formula & symmetry & system & functional & density of states N(E) averaged over approximately E_F ± 0.2 eV [states/eV per atom] \\
\hline
Hf3Zn2In & - & thin film exposing the (101) face, film thickness ca. 12 Å, Miller indices {301} in the underlying tetragonal lattice, Ag substitution at the outermost Zn positions & HSEsol & 0.738 \\
MgY2 & Cmcm, orthorhombic & - & DFT (PBEsol) & 1.130 \\